{"compound": "Fe2MnRh6Ti3", "space_group": "C2/m", "method": "DFT (PBEsol)", "remark": "not the ground state", "formation energy [eV per atom]": -0.49}
{"compound": "CsMgF3", "space_group": "Pm-3m", "system": "started as I4/mcm", "method": "DFT (PBEsol)", "formation energy [eV per atom]": -3.21}